rev-vdW-DF2 predicts that NH₂/Ru(10-15) precovered with tmm at a density of 2.2 nm⁻² (1.35 nm² cell, tmm: trimethylenemethane) (remark: the layer has a lower arrangement that the search missed; the search may have missed a lower arrangement of the layer) has a shortest bond from adsorbate N to surface Ru of 2.10 Å and a N-H bond length within the adsorbate of 1.02 Å.